DFT results

We ran HISS on CoNiCuSn2 [P3m1] (biaxially strained by +2% in the (11-20) plane) and found that its volume is 15.6 Å³/atom. We ran GGA-PBEsol on Sc2Se3 [Immm] (uniaxial strain ε = +1% along [010]) and found that its volume is 23.6 Å³/atom. We ran r²SCAN on CaNiAlSi2 [I-4m2] and found that its volume is 16.4 Å³/atom. When ordered FeSn0.5Ge0.5 [Immm] is calculated with DFT-LDA, the volume is 12.9 Å³/atom.